First-principles data

At the PBEsol ΔSCF on r2SCAN+rVV10 geometries level, a Cl atom (bonded to S, and to Ni of the surface; one of 2 alike) of intact adsorbed SOCl2 on bare NiSi(010), in the setting Pnma, whose b is the shortest axis (coverage 0.89 per nm²) (remark: its lab check passed, but had no case like this; the thin slab distorts; the surface is metastable, as it has a lower form; at best metastable, as a reacted form is lower) shows a Cl 2p3/2 binding energy (referenced to the Fermi level, calibrated to one measured line) of 198.19 eV.
At the r2SCAN ΔSCF on r2SCAN+rVV10 geometries level, a B atom (bonded to 3 F, and to O of the surface) of intact adsorbed BF3 on Ir(111) slab with a p(2×2) array of O adatoms in threefold fcc positions (¼ monolayer) (coverage 0.98 × 10¹⁴ cm⁻²) (remark: its lab check passed, but had no case like this; a bond of the surface opens) shows a B 1s binding energy (referenced to the Fermi level, calibrated to one measured line) of 192.40 eV.
According to transition-state theory with Eckart tunneling on PW6B95-D3(BJ)//ωB97X-D3(BJ), the protonolysis reaction TaF5 + (CH3)2NNH2 → Ta(CH3N(CH3)NH)F4 + HF in the gas phase (remark: the same calculation in ωB97M-V missed its lab check on rates; the pair may be trapped as a complex) has a log10(k_∞/cm³ molecule⁻¹ s⁻¹) at 100 °C of -15.8, a log10(k_∞/cm³ molecule⁻¹ s⁻¹) at 200 °C of -15.6, a log10(k_∞/cm³ molecule⁻¹ s⁻¹) at 300 °C of -15.5 and a log10(k_∞/cm³ molecule⁻¹ s⁻¹) at 400 °C of -15.4.
According to scalar-relativistic r2SCAN, an isolated Na⁰–Sn⁰ atom pair (energetically most favorable electronic state identified) has a ΔE from the lowest to the next-lowest electronic configuration found at R = 0.9 Å of 0.40 eV, a ΔE from the lowest to the next-lowest electronic configuration found at R = 1 Å of 0.07 eV, a ΔE from the lowest to the next-lowest electronic configuration found at R = 1.1 Å of 0.13 eV, a ΔE from the lowest to the next-lowest electronic configuration found at R = 1.2 Å of 0.24 eV, a ΔE from the lowest to the next-lowest electronic configuration found at R = 1.3 Å of 0.32 eV and a ΔE from the lowest to the next-lowest electronic configuration found at R = 1.4 Å of 0.39 eV.
At the transition-state theory with Eckart tunneling on ωB97M-V//ωB97X-D3(BJ) level, the gas-phase reaction HfCp2Cl2 + cyclo[OSiH2OSiH2OSiH2] → Hf(OSiH2OSiH2OSiH2Cl)Cp2Cl (second reactant: a molecular model of a siloxane ring of three Si; surface modeled: silica) (remark: not checked against measurements) shows a log10(k_∞/cm³ molecule⁻¹ s⁻¹) at 100 °C of -29.0, a log10(k_∞/cm³ molecule⁻¹ s⁻¹) at 200 °C of -26.2, a log10(k_∞/cm³ molecule⁻¹ s⁻¹) at 300 °C of -24.4 and a log10(k_∞/cm³ molecule⁻¹ s⁻¹) at 400 °C of -23.1.
According to PBEsol on rescaled r2SCAN geometries (VASP), As on C's site at the intrinsic stacking fault on (111) in C in Fd-3m (charge +1, relative to its site in the bulk) (remark: not checked against measurements) has an E_seg (hexagonal stacking, 0.3 Å from the fault midplane) of -0.438 eV and an E_seg (hexagonal stacking, 1.8 Å from the fault midplane) of -0.265 eV.
According to r2SCAN+rVV10, PH3/TiN(111) (Ti-terminated, clean) (not dissociated, surface concentration 1.08E14 cm-2) (remark: the slab's magnetism is unchecked; the slab's magnetism is probably much exaggerated; at best metastable, as a reacted form is lower in r2SCAN+rVV10) has a shortest P_ads–Ti_surf bond distance of 2.60 Å, a shortest H_ads–Ti_surf bond distance of 1.79 Å and a largest P-H bond length change, adsorbed minus free molecule of 0.244 Å.
According to PBEsol on r2SCAN geometries, Ir substituting for Cu at the (111) coherent twin boundary in copper (Cu) in No. 225 (remark: not checked against measurements) has a segregation energy at the site closest to the fault plane (negative = bound) of 0.010 eV and an E_seg at the most stable site near the fault, negative for binding of -0.012 eV.
According to harmonic transition-state theory on rev-vdW-DF2, the reaction TiBr4* + Si* → TiBr3* + SiBr* on Si-terminated TiSi(210) (axes b < c < a) (remark: this method missed its lab check on barriers) has a log10 of the forward rate coefficient in s⁻¹ per surface site at 200 °C, for unit coverages of the reactants of 6.0, a log10 of the forward rate coefficient in s⁻¹ per surface site at 300 °C, for unit coverages of the reactants of 7.1, a log10 of the forward rate coefficient in s⁻¹ per surface site at 400 °C, for unit coverages of the reactants of 7.8 and a 300 °C reverse rate constant per site at unit coverages, log10(k/s⁻¹) of 6.8.
At the scalar-relativistic r2SCAN level, an isolated Kr⁰–I⁰ atom pair (pair potential normalized to the Coulomb repulsion of the bare nuclei, lowest electronic state obtained) (remark: not checked against measurements) shows a screening function of the repulsive pair potential at 0.7 Å of 0.0246, a screening function of the repulsive pair potential at 0.8 Å of 0.0172, a screening function of the repulsive pair potential at 0.9 Å of 0.0122, a screening function of the repulsive pair potential at 1 Å of 0.00896, a screening function of the repulsive pair potential at 1.1 Å of 0.00674 and a screening function of the repulsive pair potential at 1.2 Å of 0.00513.
According to r2SCAN ΔSCF on r2SCAN+rVV10 geometries, a C atom (bonded to 3 H and C; one of 2 alike) of gaseous diethylselenium (SeEt2) (single molecule in vacuum) (remark: its lab check passed, but lacked some of these elements) has a C 1s core ionization energy (vacuum-level reference, calibrated using one measured peak) of 290.67 eV, a C 1s core-level shift with respect to C bound to 4 H atoms in gaseous CH4 of -0.17 eV, a ΔBE_initial(C 1s) vs. C bonded to 4 H in CH4(g) of 0.51 eV and a final-state contribution to the C 1s core-level shift relative to C bonded to 4 H in gas-phase CH4 of -0.68 eV.
According to RPBE on r2SCAN+rVV10 geometries, Fe (single atom) / free-standing 1L h-BN with divacancy (remark: not checked against measurements; leaving the opening costs more) has a ΔE‡ for passage through the sheet, relative to the landing site of 0.24 eV.
At the transition-state theory on r2SCAN+rVV10 (no better than guessing on published processes) level, the initial uptake of Mo(C6H6)2 after the inhibitor bis(dimethylamino)dimethylsilane (100 Pa; a full layer wherever it stays) on bare W(110) vs. amorphous Si3N4 (4.3 nm⁻² NH2, 4.3 nm⁻² NH) (precursor partial pressure 10 Pa) (remark: this method missed its lab check on sticking probabilities; first steps on ideal surfaces, not a film's selectivity; one patch of a glass that a learned potential made; the limits are for a further step that takes 1 s or no time; the slab has a lower form; this approach missed its lab check on selectivity; uptake on Si3N4 may be too low; uptake on W(110) is rough) shows a lower bound on log10 of the ratio of uptake rates, W(110) to Si3N4, at 150 °C of 9.4, a lower bound on log10 of the ratio of uptake rates, W(110) to Si3N4, at 250 °C of 7.7, a lower bound on log10 of the ratio of uptake rates, W(110) to Si3N4, at 350 °C of 6.5, an upper limit of the log10 uptake-rate ratio W(110)/Si3N4 at 150 °C of 13.1, an upper limit of the log10 uptake-rate ratio W(110)/Si3N4 at 250 °C of 10.5 and an upper limit of the log10 uptake-rate ratio W(110)/Si3N4 at 350 °C of 8.8.
At the HSE06 on r2SCAN geometries level, an O atom (bonded to 2 Ga and 1 Zn at 1.81 to 1.95 Å) in amorphous phase of InGaZnO4 (3 K/ps quench) (pristine, quenched model 4) (remark: such values missed their lab check; a learned potential made the glass) shows an oxygen-17 quadrupolar coupling C_Q of 5.09 MHz.
According to DD-RSH-CAM, an interstitial carbon atom (C_i) in h-boron nitride (remark: a lower state may be missing; this method missed its lab check) has a most positive thermodynamically stable charge state of 2 e and a minimum stable charge q_min of -2 e.
According to detailed balance with unit sticking on RPBE//rev-vdW-DF2, Mo(PhEt)2 adsorbed on Mo(321) (PhEt: ethylbenzene) (remark: the same calculation in rev-vdW-DF2 missed its lab check on binding energies) has a log10(k_des/s⁻¹) at 200 °C of -13.7, a log10(k_des/s⁻¹) at 300 °C of -8.2 and a log10(k_des/s⁻¹) at 400 °C of -4.4.
At the HSE06-D3(BJ)//r2SCAN+rVV10 level, a neutral Al atom on Si's site in H-covered Si(110) (1.25 nm² cell) (remark: its electronic state is in doubt; its k-points omit Γ, so the gap may be too wide) shows a theoretical gap of the thin slab with its surface states (with Al in the third atomic layer) of 0.13 eV, a highest occupied level of the slab (with Al in the third atomic layer, relative to vacuum) of -5.30 eV, a lowest unoccupied level of the slab (with Al in the third atomic layer, relative to vacuum) of -5.17 eV, a theoretical gap of the thin slab with its surface states (with Al in the fourth atomic layer) of 0.13 eV, a highest occupied level of the slab (with Al in the fourth atomic layer, relative to vacuum) of -5.20 eV and a lowest unoccupied level of the slab (with Al in the fourth atomic layer, relative to vacuum) of -5.07 eV.
At the rev-vdW-DF2//r2SCAN+rVV10 level, the reaction Mo(C6H6)2 → Mo(C6H6)* + C6H6 on Si(100) (2×1) reconstructed surface with every dimer atom capped by one H (in-plane cell area 1.18 nm²) (remark: not checked against measurements; other bonds change too) shows a byproduct desorption energy, E_des of 0.36 eV.
At the PBEsol on rescaled r2SCAN geometries (VASP) level, Ti on Ge's site at the coherent twin boundary on (111) in Ge in Fd-3m (charge 0, relative to its site in the bulk) (remark: not checked against measurements) shows an E_seg (hexagonal stacking, 1.2 Å from the fault midplane) of -0.131 eV and an E_site at d = 2.1 Å from the fault center (cubic layer) of -0.067 eV.
At the ωB97M-V//ωB97X-D3(BJ) level, the gas-phase dissociative ionization e⁻ + BH2(SiMe3) → BH(SiMe3)⁺ + H + 2 e⁻ (remark: not checked against measurements) shows an E_th (thermochemical, 0 K) of 11.10 eV.
At the transition-state theory on r2SCAN+rVV10 level, the reaction O-H* + Ru(EtCp)(NC4H4) → O-Ru(EtCp)* + pyrrole (Ru(EtCp)(NC4H4) = (ethylcyclopentadienyl)(pyrrolyl)ruthenium) on amorphous TiO2 with 4.1 OH/nm² (supercell area 1.46 nm², p_gas = 10 Pa) (remark: not checked against measurements; one patch of a glass that a learned potential made; with estimated vibrations) shows an Arrhenius activation energy for product desorption into the gas phase at 250 °C of 0.89 eV, a log10 of the frequency factor for desorption of the gaseous product in s⁻¹ at 250 °C of 16.2 and a log10 of the desorption rate constant of the gaseous product in s⁻¹ at 250 °C of 7.6.
At the r2SCAN+rVV10 level, the tetragonal P42/nmc phase of Hf0.5Zr0.5O2 with Al (6.25% of cation sites) and Si (3.12% of cation sites), charge-balanced by vacancies on 1.56% of the O sublattice (zero pressure, one Zr15Hf14Al2SiO63 SQS) (remark: this method missed its lab check; the tetragonal cell is distorted, and is tetragonal only on average) shows a direction-averaged clamped-strain static permittivity of 30.6, a lowest eigenvalue of the clamped static dielectric tensor of 19.3, an intermediate principal value of the clamped static dielectric tensor of 33.5 and a largest eigenvalue of the static dielectric tensor at fixed strain of 38.9.
At the r2SCAN+rVV10 level, ferroelectric Pca21-phase ZrO2 with uncompensated V_O (3.12% of O sites) ((001) film under 0% biaxial epitaxial strain, Zr32O62 cell) shows an effective coordination number of Zr of 6.5, a mean Zr bond length of 2.144 Å, an effective coordination number of O of 3.4 and a mean O bond length of 2.143 Å.
At the LAK + Boltzmann transport with a constant mean free path level, Nb7Ru6B8 in No. 175 (structure optimized with r2SCAN) (remark: not checked against measurements) shows a Δρ_⊥/ρ_0 (orbital, averaged over three axes, Bλ = 100 T·nm) of 3.5 %, a Δρ_⊥/ρ_0 (orbital, averaged over three axes, Bλ = 1000 T·nm) of 92 %, an ordinary (orbital) longitudinal magnetoresistance averaged over three axes at a field–mean-free-path product of 100 T nm of 1.5 % and an ordinary (orbital) longitudinal magnetoresistance averaged over three axes at a field–mean-free-path product of 1000 T nm of 26 %.